Computed values

r²SCAN+U run on PbMg30FeO32 [P4/mmm] finished: ΔEf = -2.9 eV atom⁻¹
r²SCAN+rVV10, from the optical spectrum run on nickel telluride (Ni3Te2) [P21/m, monoclinic] finished: Drude plasma energy ħω_p = 3.19 eV
r2SCAN run on hafnium cadmium nitride (Hf2CdN) [Cmcm, orthorhombic] finished: ΔEf = -1.0 eV atom⁻¹
HSE06 with spin-orbit coupling run on ferroelectric orthorhombic ZrO2 finished: HSE06+SOC band gap = 5.48 eV
r2SCAN run on iron rhodium germanide (Fe5Rh4Ge) [C2/m, monoclinic] finished: magnetization M = 1.9 μB per atom
r2SCAN run on Ca2LaRh [Pnma], (010) surface finished: vacuum work function = 2.7 eV
HSE06 run on Sr2CdP2 [Cmc21] finished: calculated min. direct gap = 1.66 eV
r²SCAN+rVV10 with the gap of HSE06, with independent particles run on lithium rhenium nitride (Li5ReN4) [Pmmn, orthorhombic] finished: largest principal refractive index in the long-wavelength limit = 2.25, WDD single-effective-oscillator energy Eo = 6.9 eV